Zr2GeSnO8 (space group I-4) | N12 (remark: doubtful) | conduction-band effective mass 0.76 m0